DFT results

ZnHfO₃ [R3c] by PBEsol -> mean electron effective mass 0.39 electron masses
NiPtO₄ [P3̄m1], SL with (m, n) = (1, 1) by HSE06 -> mean electron effective mass 1.10 electron masses
Ca₂ZrSiO₆ [P4/mmm], SL with (m, n) = (1, 1) by HSE06 (remark: doubtful) -> mean electron effective mass 0.50 electron masses
CsAlAsH [P3m1] by HISS (remark: doubtful) -> mean electron effective mass 0.42 electron masses